First-principles data

| crystal | space group | system | method | result | observed |
|---|---|---|---|---|---|
| GeTaCSn | P3m1 | - | PBEsol | cell length a 3.399 Å; cell length c 22.77 Å; mass per unit volume 8.405 g cm⁻³; mean distance to the closest neighbouring atom 2.301 Å; shortest Ge nearest-neighbour distance 2.646 Å; distance from Ge to its farthest first-shell neighbor 3.399 Å | - |
| InGa2AlO6 | R3 | -1% [0001] uniaxial strain | PBE | cell length a 5.129 Å; cell length c 13.61 Å; mass per unit volume 6.061 g cm⁻³; mean distance to the closest neighbouring atom 1.948 Å; shortest O nearest-neighbour distance 1.890 Å; distance from O to its farthest first-shell neighbor 2.128 Å | - |
| Pb2CrGaO5 | Ima2 | - | PBE+U | cell length a 15.00 Å; unit-cell parameter b 5.928 Å; cell length c 5.747 Å | - |
| CrSiTe3 | - | two-dimensional crystal | PBE | cell length a 6.828 Å; mean distance to the closest neighbouring atom 2.541 Å; out-of-plane distance between the outermost atoms 3.451 Å; shortest Cr nearest-neighbour distance 2.781 Å; distance from Cr to its farthest first-shell neighbor 2.781 Å | - |
| SrZrAu2Ga2 | Imm2 | pressurized to 0.5 GPa | PBE | cell length a 4.233 Å; unit-cell parameter b 8.292 Å; cell length c 7.424 Å; mass per unit volume 9.076 g cm⁻³; mean distance to the closest neighbouring atom 2.750 Å; mean Au-site bond distance (CN = 2) 2.628 Å | - |
| CdHgBr4 | P-4m2 | under biaxial strain of +2% in the (001) plane | PBE+D3(BJ) | cell length a 4.257 Å; cell length c 11.02 Å; mass per unit volume 5.262 g cm⁻³; mean distance to the closest neighbouring atom 2.654 Å; shortest Hg nearest-neighbour distance 2.670 Å; distance from Hg to its farthest first-shell neighbor 2.670 Å | - |
| ZrTiO4 | I-4m2 | - | PBEsol | cell length a 3.887 Å; cell length c 10.15 Å; mass per unit volume 4.400 g cm⁻³; mean distance to the closest neighbouring atom 1.980 Å | ZrTiO4 (orthorhombic, Pbcn): density = 5.15 g/cm³ (theoretical density from unit cell) |
| Z phase (NbCrN) | - | - | PBE | cell length a 3.021 Å; cell length c 7.374 Å; mass per unit volume 7.843 g cm⁻³; mean distance to the closest neighbouring atom 2.073 Å | a = 3.037, c = 7.391 Å (Z-phase) |